According to scalar-relativistic Hartree-Fock, a single gas-phase pair of neutral Be and In atoms (lowest electronic state found, relative to the separate atoms) (remark: not checked against measurements) has an energy relative to the separated atoms at R = 0.125 Å of 8976.1 eV, an energy relative to the separated atoms at R = 0.15 Å of 6534.1 eV, an energy relative to the separated atoms at R = 0.2 Å of 3884.7 eV, an energy relative to the separated atoms at R = 0.25 Å of 2480.5 eV, an energy relative to the separated atoms at R = 0.3 Å of 1638.5 eV and an energy relative to the separated atoms at R = 0.35 Å of 1121.3 eV.

At the scalar-relativistic CCSD(T) level, an isolated pair of neutral Na and Sn atoms (lowest electronic state found, relative to the separate atoms) (remark: not checked against measurements) shows an energy relative to the separated atoms at R = 2 Å of 1.548 eV, an energy relative to the separated atoms at R = 2.2 Å of 0.087 eV and an energy relative to the separated atoms at R = 2.4 Å of -0.693 eV.

According to scalar-relativistic Hartree-Fock, an isolated pair of neutral H and He atoms (lowest electronic state found, relative to the separate atoms) (remark: not checked against measurements) has an energy relative to the separated atoms at R = 2 Å of 0.113 eV and an energy relative to the separated atoms at R = 2.2 Å of 0.059 eV.

At the scalar-relativistic PBE0 level, an isolated pair of neutral Na and Cl atoms (lowest electronic state found, relative to the separate atoms) (remark: not checked against measurements) shows an energy relative to the separated atoms at R = 1.5 Å of 5.348 eV, an energy relative to the separated atoms at R = 1.6 Å of 2.173 eV, an energy relative to the separated atoms at R = 1.8 Å of -1.618 eV and an energy relative to the separated atoms at R = 2 Å of -3.312 eV.